compound  case  theory  remark  result
pristine Ni(111)  ordered monolayer of the thiol C6HF5S (R-SH → RS* + ½ H2, R = pentafluorophenyl), 3.21 molecules per nm², 2 per cell  rev-vdW-DF2  not checked against measurements; uncertain by about 0.2 μB  change in the ferromagnetic slab's spin moment on coating -0.7 μB per molecule
H-terminated Si(111) with one H per top-layer Si atom  etch step (*Si)SiF3 + F(g) → *Si• + SiF4(g) (F• breaking the last Si-Si back bond), 1.15 nm² cell  rev-vdW-DF2//r2SCAN+rVV10  not checked against measurements  reaction energy (from the separated reactants to the separated products) -3.82 eV